First-principles data

We ran PET-OMat-S (machine-learned potential) on Mo2Ni (Fm-3m) (remark: without LO-TO splitting) and found that its ω_max(Γ) is 193 1/cm.
When Li2TaVO6 (R3) (+3% uniaxial strain along [0001], other dimensions held) is calculated with optB88-vdW, the reciprocal of the direction-averaged inverse hole effective mass is 1.912 m₀, the total energy per atom referenced to zero strain is 5.181 meV atom⁻¹ and the longitudinal stress in uniaxial tension (+) or compression (−) is 6.143 GPa.